With GGA-PBEsol, we obtain for Al8N2P4SbAs (No. 38) (-2.25% uniaxial strain along [001], other dimensions held) a calculated E_gap of 0.00 eV.